Simulation summary

Task: estimate the HSE06 result for NbMnIrAl (space group F-43m) (remark: without LO-TO splitting).
Answer: highest zone-center phonon 322 cm-1

Q: What does N12 give for InPTeZn (space group R3m, #160) (remark: without LO-TO splitting)?
A: The highest zone-center phonon is 321 cm-1.

Task: estimate the r2SCAN result for GaHg₂LiTe₄ (space group I-4, #82) (remark: without LO-TO splitting).
Answer: highest zone-center phonon 333 cm-1

Q: What does LDA give for Na₂NbO₄Tl (space group I-42m, #121) (remark: without LO-TO splitting)?
A: The highest zone-center phonon is 804 cm-1.

Q: What does PET-OMat-S (machine-learned potential) give for As₂BaLi₄ (space group R-3m, #166) (remark: without LO-TO splitting)?
A: The highest zone-center phonon is 389 cm-1.

Q: What does r2SCAN give for Al₄Co₅Si (space group P4/mmm, #123) (remark: without LO-TO splitting)?
A: The highest zone-center phonon is 420 cm-1.

Task: estimate the GFN1-xTB (tight binding) result for Al2PAs (space group P-4m2) (remark: without LO-TO splitting).
Answer: highest zone-center phonon 389 cm-1

Q: What does PBEsol give for Y2Ga3 (space group Cmcm) (remark: without LO-TO splitting)?
A: The highest zone-center phonon is 282 cm-1.